According to rVV10, Mn2CoS3O3 (space group Cm) has a DOS near E_F (about ±0.4 eV) of 0.501 states/eV per atom, a spin polarization near E_F of 65.27 %, a largest local spin magnetic moment μ_spin of 2.498 Bohr magnetons and an enthalpy of mixing ΔH_mix from the C2/m end members Mn2CoO6 and Mn2CoS6 of 88.80 meV/atom.